1. Al5 Ir2 Sr1 in Immm: r2SCAN meta-GGA Sr 4d projected DOS at the Fermi level (states/eV per Sr atom) 0.36, Ir 5d projected DOS at the Fermi level (states/eV per Ir atom) 0.41, Al 3p projected DOS at the Fermi level (states/eV per Al atom) 0.34
2. Dy2 In1 Pd2 in P4/mbm: r2SCAN meta-GGA Dy 5d projected DOS at the Fermi level (states/eV per Dy atom) 0.61, Pd 4d projected DOS at the Fermi level (states/eV per Pd atom) 0.12, In 5s projected DOS at the Fermi level (states/eV per In atom) 0.036, In 5p projected DOS at the Fermi level (states/eV per In atom) 0.59
3. Ag4 Al1 Zn4 in I4/mmm: r2SCAN meta-GGA Ag 4d projected DOS at the Fermi level (states/eV per Ag atom) 0.031, Zn 3d projected DOS at the Fermi level (states/eV per Zn atom) 0.004, Al 3p projected DOS at the Fermi level (states/eV per Al atom) 0.33
4. Cu2 Ga1 Pd6 in Fmmm: r2SCAN meta-GGA Pd 4d projected DOS at the Fermi level (states/eV per Pd atom) 0.40, Cu 3d projected DOS at the Fermi level (states/eV per Cu atom) 0.22, Ga 4s projected DOS at the Fermi level (states/eV per Ga atom) 0.12, Ga 4p projected DOS at the Fermi level (states/eV per Ga atom) 0.19
5. As4 Ca3 Rh2 in C2/m: r2SCAN meta-GGA Ca 3d projected DOS at the Fermi level (states/eV per Ca atom) 0.17, Rh 4d projected DOS at the Fermi level (states/eV per Rh atom) 0.56, As 4s projected DOS at the Fermi level (states/eV per As atom) 0.021, As 4p projected DOS at the Fermi level (states/eV per As atom) 0.30
6. Co3 Ir1 in I4/mmm: r2SCAN meta-GGA Co 3d projected DOS at the Fermi level (states/eV per Co atom) 0.69, Ir 5d projected DOS at the Fermi level (states/eV per Ir atom) 0.53
7. Al2 Mg1 Zn4 in I4/mmm: r2SCAN meta-GGA Zn 3d projected DOS at the Fermi level (states/eV per Zn atom) 0.010, Al 3p projected DOS at the Fermi level (states/eV per Al atom) 0.22
8. Ca4 Pd2 Rh1 in R-3m: r2SCAN meta-GGA Ca 3d projected DOS at the Fermi level (states/eV per Ca atom) 0.23, Rh 4d projected DOS at the Fermi level (states/eV per Rh atom) 0.34, Pd 4d projected DOS at the Fermi level (states/eV per Pd atom) 0.036
9. LiBaCu2P2 in P-3m1: r2SCAN meta-GGA Ba 5d projected DOS at the Fermi level (states/eV per Ba atom) 0.30, Cu 3d projected DOS at the Fermi level (states/eV per Cu atom) 0.28, P 3p projected DOS at the Fermi level (states/eV per P atom) 0.69
10. MgRuGe in I4mm: r2SCAN meta-GGA Ru 4d projected DOS at the Fermi level (states/eV per Ru atom) 0.18, Ge 4s projected DOS at the Fermi level (states/eV per Ge atom) 0.019, Ge 4p projected DOS at the Fermi level (states/eV per Ge atom) 0.071
11. Mn1 Na3 Se6 Zr2 in C2/m: r2SCAN meta-GGA Mn 3d projected DOS at the Fermi level (states/eV per Mn atom) 0.19, Zr 4d projected DOS at the Fermi level (states/eV per Zr atom) 1.34, Se 4p projected DOS at the Fermi level (states/eV per Se atom) 0.072
12. Au4GaSn2Sb in P2/m: r2SCAN meta-GGA Sb 5p projected DOS at the Fermi level (states/eV per Sb atom) 0.69
13. Ca2 Ir1 Pd1 Sn4 in Amm2: r2SCAN meta-GGA Ca 3d projected DOS at the Fermi level (states/eV per Ca atom) 0.25, Ir 5d projected DOS at the Fermi level (states/eV per Ir atom) 0.45, Pd 4d projected DOS at the Fermi level (states/eV per Pd atom) 0.18, Sn 5s projected DOS at the Fermi level (states/eV per Sn atom) 0.082, Sn 5p projected DOS at the Fermi level (states/eV per Sn atom) 0.31
14. Sr6AgIn5 in Cmmm: r2SCAN meta-GGA Sr 4d projected DOS at the Fermi level (states/eV per Sr atom) 0.49, Ag 4d projected DOS at the Fermi level (states/eV per Ag atom) 0.032, In 5s projected DOS at the Fermi level (states/eV per In atom) 0.048, In 5p projected DOS at the Fermi level (states/eV per In atom) 0.73
15. Ba2 Ge4 Mg3 in C2/m: r2SCAN meta-GGA Ba 5d projected DOS at the Fermi level (states/eV per Ba atom) 0.54, Ge 4s projected DOS at the Fermi level (states/eV per Ge atom) 0.050, Ge 4p projected DOS at the Fermi level (states/eV per Ge atom) 0.24
16. Ag2 Ba3 Sr4 in C2/m: r2SCAN meta-GGA Ba 5d projected DOS at the Fermi level (states/eV per Ba atom) 0.88, Sr 4d projected DOS at the Fermi level (states/eV per Sr atom) 0.53, Ag 4d projected DOS at the Fermi level (states/eV per Ag atom) 0.020
17. Ca3LaGa2 in Pmc21: r2SCAN meta-GGA Ca 3d projected DOS at the Fermi level (states/eV per Ca atom) 0.47, La 5d projected DOS at the Fermi level (states/eV per La atom) 0.93, La 4f projected DOS at the Fermi level (states/eV per La atom) 0.11, Ga 4s projected DOS at the Fermi level (states/eV per Ga atom) 0.015, Ga 4p projected DOS at the Fermi level (states/eV per Ga atom) 1.17
18. Ag1 Pd6 Sc1 in P4/mmm: r2SCAN meta-GGA Sc 3d projected DOS at the Fermi level (states/eV per Sc atom) 0.26, Pd 4d projected DOS at the Fermi level (states/eV per Pd atom) 0.87, Ag 4d projected DOS at the Fermi level (states/eV per Ag atom) 0.10
19. Ge2 Pt2 Y1 in C2/m: r2SCAN meta-GGA Y 4d projected DOS at the Fermi level (states/eV per Y atom) 0.45, Pt 5d projected DOS at the Fermi level (states/eV per Pt atom) 0.29, Ge 4s projected DOS at the Fermi level (states/eV per Ge atom) 0.037, Ge 4p projected DOS at the Fermi level (states/eV per Ge atom) 0.23
20. Pt2 Sc1 in Pnma: r2SCAN meta-GGA Sc 3d projected DOS at the Fermi level (states/eV per Sc atom) 0.31, Pt 5d projected DOS at the Fermi level (states/eV per Pt atom) 0.19
21. Ag2 Bi1 Ca8 in C2/m: r2SCAN meta-GGA Ca 3d projected DOS at the Fermi level (states/eV per Ca atom) 0.49, Ag 4d projected DOS at the Fermi level (states/eV per Ag atom) 0.031, Bi 6s projected DOS at the Fermi level (states/eV per Bi atom) 0.024, Bi 6p projected DOS at the Fermi level (states/eV per Bi atom) 0.17
22. Ba6 Br2 I3 Rh1 in C2/m: r2SCAN+rVV10 Ba 5d projected DOS at the Fermi level (states/eV per Ba atom) 0.38, Rh 4d projected DOS at the Fermi level (states/eV per Rh atom) 0.23, I 5p projected DOS at the Fermi level (states/eV per I atom) 0.022, Br 4p projected DOS at the Fermi level (states/eV per Br atom) 0.022
23. Au4 Ga1 In1 Sn2 in Imma: r2SCAN meta-GGA Sn 5p projected DOS at the Fermi level (states/eV per Sn atom) 0.61
24. Al1 Ga1 La4 Zn2 in R-3m: r2SCAN meta-GGA La 5d projected DOS at the Fermi level (states/eV per La atom) 1.23, La 4f projected DOS at the Fermi level (states/eV per La atom) 0.12, Zn 3d projected DOS at the Fermi level (states/eV per Zn atom) 0.013, Ga 4s projected DOS at the Fermi level (states/eV per Ga atom) 0.040, Ga 4p projected DOS at the Fermi level (states/eV per Ga atom) 0.49, Al 3p projected DOS at the Fermi level (states/eV per Al atom) 0.44
25. In4 Mo1 in Im-3m: r2SCAN meta-GGA Mo 4d projected DOS at the Fermi level (states/eV per Mo atom) 0.19, In 5s projected DOS at the Fermi level (states/eV per In atom) 0.002, In 5p projected DOS at the Fermi level (states/eV per In atom) 0.034
26. Ni2 Sc1 Y1 in Amm2: r2SCAN meta-GGA Y 4d projected DOS at the Fermi level (states/eV per Y atom) 0.78, Sc 3d projected DOS at the Fermi level (states/eV per Sc atom) 0.85, Ni 3d projected DOS at the Fermi level (states/eV per Ni atom) 0.34
27. N1 Ru1 Zr6 in P-1: r2SCAN meta-GGA Zr 4d projected DOS at the Fermi level (states/eV per Zr atom) 0.58, Ru 4d projected DOS at the Fermi level (states/eV per Ru atom) 0.21, N 2p projected DOS at the Fermi level (states/eV per N atom) 0.048
28. Pt1 Sn1 Yb1 in P-62m: r2SCAN meta-GGA Yb 5d projected DOS at the Fermi level (states/eV per Yb atom) 0.53, Yb 4f projected DOS at the Fermi level (states/eV per Yb atom) 1.63, Pt 5d projected DOS at the Fermi level (states/eV per Pt atom) 0.26, Sn 5s projected DOS at the Fermi level (states/eV per Sn atom) 0.026, Sn 5p projected DOS at the Fermi level (states/eV per Sn atom) 0.69
29. C3 Ga3 Ta2 Zr4 in C2/c: r2SCAN meta-GGA Zr 4d projected DOS at the Fermi level (states/eV per Zr atom) 0.47, Ta 5d projected DOS at the Fermi level (states/eV per Ta atom) 0.48, Ga 4s projected DOS at the Fermi level (states/eV per Ga atom) 0.013, Ga 4p projected DOS at the Fermi level (states/eV per Ga atom) 0.14, C 2p projected DOS at the Fermi level (states/eV per C atom) 0.036
30. Ti2 Zn1 in Cmcm: r2SCAN meta-GGA Ti 3d projected DOS at the Fermi level (states/eV per Ti atom) 0.82, Zn 3d projected DOS at the Fermi level (states/eV per Zn atom) 0.013
31. Co2 Ni1 Zn8 in Immm: r2SCAN meta-GGA Co 3d projected DOS at the Fermi level (states/eV per Co atom) 0.46, Ni 3d projected DOS at the Fermi level (states/eV per Ni atom) 0.33, Zn 3d projected DOS at the Fermi level (states/eV per Zn atom) 0.006
32. Sr2Ag3GaAl4 in P-4m2: r2SCAN meta-GGA Sr 4d projected DOS at the Fermi level (states/eV per Sr atom) 0.53, Ag 4d projected DOS at the Fermi level (states/eV per Ag atom) 0.069, Ga 4s projected DOS at the Fermi level (states/eV per Ga atom) 0.046, Ga 4p projected DOS at the Fermi level (states/eV per Ga atom) 0.28, Al 3p projected DOS at the Fermi level (states/eV per Al atom) 0.53